DFT (r2SCAN) run on Al1 As1 Be1 S4 Zn3 (P2₁) finished: density = 3.79 g/cm^3, energy above the lowest-energy combination of other phases = 31 meV/atom, E_coh = 3.58 eV per atom